Calculated properties

- Mg₁₆Cr₃S₁₉ (space group R3): DFT-r2SCAN cell volume per atom 17.4 Å^3/atom